Formula & System & Theory & Remark & Result \\
\hline
C2H4 on OH-terminated hexagonal La2O3(0001) with 10.0 OH per square nanometre & coverage 0.83 × 10¹⁴ cm⁻², molecular state & RPBE-D3//r2SCAN+rVV10 & not checked against measurements; one of several forms of this termination; the surface is metastable, as it has a lower form & adsorption energy, defined as E(adsorbate/surface) − E(surface) − E(free adsorbate) -0.37 eV \\
SiH3(NEt2) adsorbed on Ir(111), with a quarter layer of O in fcc hollows (2×2) & coverage 0.98 × 10¹⁴ cm⁻², molecular state & r2SCAN+rVV10 & not checked against measurements; at best metastable, as a reacted form is lower in r2SCAN+rVV10 & adsorption energy, defined as E(adsorbate/surface) − E(surface) − E(free adsorbate) -1.24 eV \\
HBr adsorbed on bare anatase TiO2(101) & coverage 0.86 per nm², intact & RPA+rSE@PBEsol//r2SCAN+rVV10 & not checked against measurements; at best metastable, as a reacted form is lower in r2SCAN+rVV10 & adsorption energy, defined as E(adsorbate/surface) − E(surface) − E(free adsorbate) -0.48 eV \\
Mo(CO)6 on Si(100)-(2×1) with each dimer atom capped by a single H & coverage 0.85 × 10¹⁴ cm⁻², molecular state & RPBE-D3//r2SCAN+rVV10 & not checked against measurements & adsorption energy, defined as E(adsorbate/surface) − E(surface) − E(free adsorbate) -0.39 eV \\
SiMe3(NHSiMe3) adsorbed on dried amorphous SiO2, with strained, exposed Si and 1.4 free OH per nm² & coverage 0.69 × 10¹⁴ cm⁻², molecular state & HSE06-D3//r2SCAN+rVV10 & the same calculation in r2SCAN+rVV10 missed its lab check; one small patch, and a learned potential made the glass; the surface is metastable, as it has a lower form & adsorption energy, defined as E(adsorbate/surface) − E(surface) − E(free adsorbate) -1.86 eV \\
CO on O-precovered Rh(111) (6.0 O/nm²) & simulation cell of 1.01 nm² in the surface plane & rev-vdW-DF2 & this method missed its lab check on clean surfaces & energy of adsorption (negative = exothermic) -1.90 eV; coverage-induced change in adsorption energy from the clean surface (positive if weaker) 0.20 eV \\
SiMe3(OEt) adsorbed on bare α-MoO3(010) & coverage 0.77 × 10¹⁴ cm⁻², molecular state & r2SCAN+rVV10 & not checked against measurements; the gap nearly closes, so it's sensitive to the cell and method; at best metastable, as a reacted form is lower in r2SCAN+rVV10 & adsorption energy, defined as E(adsorbate/surface) − E(surface) − E(free adsorbate) -0.40 eV \\
benzene adsorbed on bare cubic TaN(100), distorted & coverage 0.65 × 10¹⁴ cm⁻², molecular state & rev-vdW-DF2 & the same calculation in r2SCAN+rVV10 missed its lab check; the thin slab distorts; the surface is metastable, as it has a lower form & adsorption energy, defined as E(adsorbate/surface) − E(surface) − E(free adsorbate) -1.72 eV \\
AlMe2Cl adsorbed on Si0.5Ge0.5(100)-(2×1), with one H on each dimer atom & coverage 0.82 per nm², intact & rev-vdW-DF2//r2SCAN+rVV10 & not checked against measurements; one random arrangement of the alloy; counts from the monomer, though the vapour can be largely dimers & adsorption energy, defined as E(adsorbate/surface) − E(surface) − E(free adsorbate) -0.60 eV \\
SiHBr3* on Si-terminated NbSi2(10-12) & - & rev-vdW-DF2 & this method missed its lab check; some starts fell apart, so it may be short-lived & energy of adsorption (negative = exothermic) -0.47 eV; ΔE_f (vs. HBr(g), SiH4(g), H2(g)) -2.77 eV \\
H2O on beta-Si3N4 (0001) having 6.0 OH/nm² plus 6.0 NH/nm² & coverage 0.67 × 10¹⁴ cm⁻², molecular state & r2SCAN+rVV10 & not checked against measurements; the surface is metastable, as it has a lower form & adsorption energy, defined as E(adsorbate/surface) − E(surface) − E(free adsorbate) -0.63 eV \\
EtCOOH adsorbed on bare Ge(100), with buckled dimers (p(2×2)) & coverage 0.78 × 10¹⁴ cm⁻², molecular state & ωB97M-V//r2SCAN+rVV10 & the same calculation in r2SCAN+rVV10 missed its lab check & adsorption energy, defined as E(adsorbate/surface) − E(surface) − E(free adsorbate) -1.08 eV \\
NH2 adsorbed on hydroxylated monoclinic ZrO2(-111) with 4.5 × 10¹⁴ bridging OH per cm² & coverage 0.75 × 10¹⁴ cm⁻², molecular state & HSE06-D3//r2SCAN+rVV10 & not checked against measurements & adsorption energy, defined as E(adsorbate/surface) − E(surface) − E(free adsorbate) -1.00 eV \\
HF on an otherwise clean Al(111) surface & coverage 0.91 × 10¹⁴ cm⁻², molecular state & r2SCAN+rVV10 & this method missed its lab check & adsorption energy, defined as E(adsorbate/surface) − E(surface) − E(free adsorbate) -0.17 eV \\
Ti(CH3)2Cp2 adsorbed on Si-terminated C54-TiSi2(111) & - & rev-vdW-DF2 & this method missed its lab check & energy of adsorption (negative = exothermic) -0.67 eV; formation energy E_f with respect to solid titanium and gaseous CH4 and H2 10.78 eV \\
H2O on O-precovered Mo(110) (15.2 O/nm²) & simulation cell of 1.12 nm² in the surface plane & rev-vdW-DF2 & this method missed its lab check on clean surfaces; the surface itself rearranges & energy of adsorption (negative = exothermic) -0.90 eV; coverage-induced change in adsorption energy from the clean surface (positive if weaker) -0.22 eV \\
I2 on Al-terminated γ-TiAl(110) & - & rev-vdW-DF2 & this method missed its lab check & energy of adsorption (negative = exothermic) -1.29 eV; E_f (vs. HI(g), H2(g)) -1.27 eV \\
TiCl4 adsorbed on amorphous HfO2 with 6.7 F per nm² & coverage 0.84 × 10¹⁴ cm⁻², molecular state & HSE06-D3//r2SCAN+rVV10 & not checked against measurements; one small patch, and a learned potential made the glass; the surface is metastable, as it has a lower form; a bond of the surface opens & adsorption energy, defined as E(adsorbate/surface) − E(surface) − E(free adsorbate) -1.57 eV \\
I2* on Si-terminated NiSi2(111) & - & r2SCAN+rVV10//rev-vdW-DF2 & the same calculation in rev-vdW-DF2 missed its lab check & energy of adsorption (negative = exothermic) -0.95 eV; E_f (vs. HI(g), H2(g)) -0.85 eV \\
Cu(dmap)2 adsorbed on Al-terminated θ-CuAl2(001) & dmap: 1-dimethylamino-2-propoxide & rev-vdW-DF2 & this method missed its lab check & energy of adsorption (negative = exothermic) -4.59 eV; E_f [Cu(s)/CH4(g)/H2O(g)/NH3(g)/H2(g) references] 5.94 eV \\
SiMe3(NMe2) adsorbed on amorphous InGaZnO4 with 6.9 OH per nm² & coverage 0.86 × 10¹⁴ cm⁻², molecular state & RPBE-D3//r2SCAN+rVV10 & not checked against measurements; one small patch, and a learned potential made the glass; the surface is metastable, as it has a lower form & adsorption energy, defined as E(adsorbate/surface) − E(surface) − E(free adsorbate) -1.02 eV \\
NH3 on AlN(0001) where there are three F to every four outermost Al atoms & coverage 1.00 × 10¹⁴ cm⁻², molecular state & rev-vdW-DF2//r2SCAN+rVV10 & not checked against measurements; the slab has an unscreened polarization field; a bond of the surface opens & adsorption energy, defined as E(adsorbate/surface) − E(surface) − E(free adsorbate) -2.52 eV \\
CH2CHCCH adsorbed on Si-terminated PtSi(011) (axes b < a < c) & - & RPBE//rev-vdW-DF2 & the same calculation in rev-vdW-DF2 missed its lab check & energy of adsorption (negative = exothermic) -2.11 eV; E_f (vs. CH4(g), H2(g)) 5.01 eV \\
AlHMe2 adsorbed on a free monolayer of MoS2 & coverage 0.72 per nm², intact & rev-vdW-DF2//r2SCAN+rVV10 & not checked against measurements; counts from the monomer, though the vapour can be largely dimers & adsorption energy, defined as E(adsorbate/surface) − E(surface) − E(free adsorbate) -0.54 eV \\
CpH adsorbed on Al-terminated Al3Ta(110) & - & optB88-vdW//rev-vdW-DF2 & the same calculation in rev-vdW-DF2 missed its lab check & energy of adsorption (negative = exothermic) -0.96 eV; E_f (vs. CH4(g), H2(g)) 5.01 eV \\
MeOH adsorbed on fluorinated β-Ga2O3(010), with 2.9 terminal F and 8.7 bridging F per nm² & coverage 0.73 × 10¹⁴ cm⁻², molecular state & r2SCAN+rVV10 & not checked against measurements; the surface is metastable, as it has a lower form & adsorption energy, defined as E(adsorbate/surface) − E(surface) − E(free adsorbate) -1.85 eV \\
acetic acid adsorbed on fluorinated wurtzite ZnO(10-10), with 11.9 F per nm² & coverage 0.75 × 10¹⁴ cm⁻², molecular state & r2SCAN+rVV10 & not checked against measurements; the surface is metastable, as it has a lower form & adsorption energy, defined as E(adsorbate/surface) − E(surface) − E(free adsorbate) -1.43 eV \\
AlCl* on Al-terminated Al3Ti(110) & - & r2SCAN+rVV10//rev-vdW-DF2 & the same calculation in rev-vdW-DF2 missed its lab check & energy of adsorption (negative = exothermic) -2.51 eV; formation energy E_f with respect to solid aluminum and gaseous HCl and H2 -1.75 eV \\
GaMe3 adsorbed on amorphous Al2O3 with 7.2 F per nm² & coverage 0.90 × 10¹⁴ cm⁻², molecular state & RPBE-D3//r2SCAN+rVV10 & not checked against measurements; one small patch, and a learned potential made the glass; the surface is metastable, as it has a lower form; at best metastable, as a reacted form is lower in r2SCAN+rVV10; a bond of the surface opens & adsorption energy, defined as E(adsorbate/surface) − E(surface) − E(free adsorbate) -0.77 eV \\
AlCl3 adsorbed on hydroxylated MgO(111), with 13.1 bridging OH per nm² & coverage 1.09 per nm², intact & r2SCAN+rVV10 in VASP & not checked against measurements; counts from the monomer, though the vapour can be largely dimers & adsorption energy, defined as E(adsorbate/surface) − E(surface) − E(free adsorbate) -2.96 eV \\
atomic H adsorbed on TiN(111), with a full layer of O in the places of the next N & coverage 1.08 per nm² & vdW-DF2 & not checked against measurements; an idealized termination & adsorption energy, defined as E(adsorbate/surface) − E(surface) − E(free adsorbate) -2.29 eV; adsorption energy relative to ½ H2 0.16 eV \\
H2 adsorbed on the CH3-precovered (8.5 nm⁻²), Al/Ni-terminated NiAl(110) surface & simulation cell of 0.94 nm² in the surface plane & rev-vdW-DF2 & this method missed its lab check on clean surfaces & energy of adsorption (negative = exothermic) -0.06 eV; coverage-induced change in adsorption energy from the clean surface (positive if weaker) -0.02 eV \\